{"formula": "LiAsSeS", "sg": "Cc", "xc": "DFT-r2SCAN", "enthalpy of formation [eV per atom]": -0.7}
{"formula": "V2Pd", "sg": "#69", "xc": "DFT-r2SCAN", "enthalpy of formation [eV per atom]": -0.2}
{"formula": "La(CN2)F", "sg": "#63", "xc": "DFT-r2SCAN", "enthalpy of formation [eV per atom]": -1.9}
{"formula": "RbMn2PSe", "sg": "#107", "xc": "r2SCAN+rVV10", "enthalpy of formation [eV per atom]": -0.9}
{"formula": "MgPdF6", "sg": "#148", "xc": "DFT-PBEsol", "enthalpy of formation [eV per atom]": -2.1}
{"formula": "AgBrF4", "sg": "#140", "xc": "r2SCAN+rVV10", "enthalpy of formation [eV per atom]": -1.1}
{"formula": "LiBaAuSb2", "sg": "#129", "xc": "DFT-PBE", "enthalpy of formation [eV per atom]": -0.7}
{"formula": "Ni3MnO6", "sg": "R3", "xc": "r2SCAN+U", "enthalpy of formation [eV per atom]": -1.3}